Compound, System, Functional, Ground-state partial charge on N from Bader analysis [e], "N Bader charge (core-hole state, incl. hole charge) [e]"
clean (10-10) surface of AlN, "surface N atom (bonded to 3 Al, and to N of the adsorbate; 0.1 Å below the adsorbate-free surface's top heavy atom) beside intact adsorbed N2O, surface coverage 1.08 nm⁻²", r2SCAN on r2SCAN+rVV10 geometries, -1.56, -1.24